DFT results

Ru [P6₃/mmc], triangular Ru islands of 10 atoms on the (0001) surface, one enclosed by square-microfacet (A) steps and the other by triangular-microfacet (B) steps, both one atom high on bulk lattice sites, without reconstruction, 6×6 slab supercell | RPBE on rescaled PBEsol geometries (remark: not checked against measurements; includes the corners and the periodic images) | energy of the A-step island minus the B-step island's: 1215 meV | energy of the A-step island minus the B-step island's (per atomic spacing of perimeter): 90.6 meV